Simulation summary

[r2SCAN] Ga3Al3P2As4 (space group P3m1): electron band mass = 0.32 m_e
[rVV10] C6HF2N3O6 (space group C2): electron band mass = 4.40 m_e
[r2SCAN+D3(BJ)] urea (CH4N2O), P = 4 GPa: electron band mass = 0.75 m_e
[r2SCAN] KAuCl4 (potassium gold(III) chloride) (space group P21/c), +2.4% uniaxial strain parallel to [010]: electron band mass = 0.96 m_e
[AK13] Al4B3P3As4 (space group R3m), +0.75% uniaxial strain along [0001]: electron band mass = 0.23 m_e
[r2SCAN] thortveitite (scandium disilicate), P = 3 GPa: electron band mass = 1.94 m_e
[TASK] ordered Mg0.5Cd0.25Zn0.25S (space group P3m1): electron band mass = 0.32 m_e
[PBEsol] Hf2Al2O7 (space group C2/m): electron band mass = 0.51 m_e